DFT results

Task: estimate the harmonic transition-state theory on rev-vdW-DF2 result for the dissociation of adsorbed CO into C and O adatoms on Mo(110) at an initial O coverage of 10.7 nm⁻² (supercell area of 1.12 nm²) (remark: this method missed its lab check on clean surfaces' barriers; the layer has a lower arrangement that the search missed; the layer rearranges into a higher form than its reference, and a lower one may exist; any barrier to entering the layer is left out).
Answer: log10(sr) at 300 °C, with sr the reactive sticking coefficient without blocking by the layer 0.0

Task: estimate the harmonic transition-state theory on r2SCAN+rVV10//rev-vdW-DF2 result for N2H4* → NH2NH* + H* on Rh(111) precovered with 4.0 Cl/nm² (supercell area of 1.01 nm²) (remark: the same calculation in rev-vdW-DF2 missed its lab check on clean surfaces' barriers; any barrier to entering the layer is left out; the slab's lower magnetic state isn't used).
Answer: log10(sr) at 300 °C, with sr the reactive sticking coefficient without blocking by the layer 0.0

Task: estimate the harmonic transition-state theory on optB88-vdW//rev-vdW-DF2 result for the reaction Ru(C6H6)(chd)* → Ru(chd)* + C6H6* on Ru(0001) precovered with 1.3 chd per nm² (1.59 nm² cell, chd: 1,3-cyclohexadiene) (remark: the same calculation in rev-vdW-DF2 missed its lab check on clean surfaces' barriers; the search may have missed a lower arrangement of the layer; the path may rise further; any barrier to entering the layer is left out; only an estimate, as no saddle converged; may be too fast, as any rise to the separated fragments isn't counted).
Answer: log10(sr) at 300 °C, with sr the reactive sticking coefficient without blocking by the layer -1.9

Task: estimate the harmonic transition-state theory on RPBE//rev-vdW-DF2 result for the reaction Ni(CO)4* → Ni(CO)3* + CO* on Al/Ni-terminated NiAl(110) precovered with 3.2 CH3 per nm² (supercell area of 0.94 nm²) (remark: may be too fast, as any rise to the separated fragments isn't counted).
Answer: log10(sr) at 300 °C, with sr the reactive sticking coefficient without blocking by the layer -4.0

Q: What does harmonic transition-state theory on RPBE//rev-vdW-DF2 give for HCl(ads) → Cl(ads) + H(ads) on Ir(111) at 5.8 nm⁻² O precoverage (supercell area of 1.03 nm²) (remark: any barrier to entering the layer is left out)?
A: The log10(sr) at 300 °C, with sr the reactive sticking coefficient without blocking by the layer is -4.7.

Q: What does harmonic transition-state theory on r2SCAN+rVV10//rev-vdW-DF2 give for the reaction Cu(hfac)(vtms)* → Cu(CF3C(O)CC(CF3)O)(vtms)* + H* on Al-terminated θ-CuAl2(001) precovered with 15.9 Al per nm² (1.83 nm² cell, hfac: hexafluoroacetylacetonate, vtms: vinyltrimethylsilane, SiC5H12) (remark: the same calculation in rev-vdW-DF2 missed its lab check on clean surfaces' barriers; the barrier may be far too high, as the path may not begin at the reactant's lowest pose; may be too fast, as any rise to the separated fragments isn't counted)?
A: The log10 of the reactive sticking probability at 300 °C is -0.4.

Task: estimate the harmonic transition-state theory on RPBE//rev-vdW-DF2 result for SiI4* dissociation to SiI3* + I* over Si-precovered, Si-terminated tetragonal MoSi2(112) (7.3 adatoms/nm²) (supercell area of 1.24 nm²) (remark: the search may have missed a lower arrangement of the layer).
Answer: log10 of the reactive sticking probability at 300 °C -12.8

Q: What does harmonic transition-state theory on r2SCAN+rVV10//rev-vdW-DF2 give for the elementary step AlF2I* → AlFI* + F* at the Al/Co-terminated (110) surface of CoAl (remark: the same calculation in rev-vdW-DF2 missed its lab check on barriers; the slab's lower magnetic state isn't used)?
A: The log10 of the reactive sticking probability at 300 °C is 0.0.

Task: estimate the harmonic transition-state theory on r2SCAN+rVV10//rev-vdW-DF2 result for the reaction SiH2Cl2* → SiH2Cl* + Cl* on Si-terminated C54-TiSi2(111) precovered with 10.3 Cl per nm² (supercell area of 1.36 nm²) (remark: the same calculation in rev-vdW-DF2 missed its lab check on clean surfaces' barriers; the layer has a lower arrangement that the search missed; the surface itself rearranges; counts from the reactant's rearranged layer; may include a further rebuilding of the surface; only an estimate, as no saddle converged).
Answer: log10(sr) at 300 °C, with sr the reactive sticking coefficient without blocking by the layer -32.3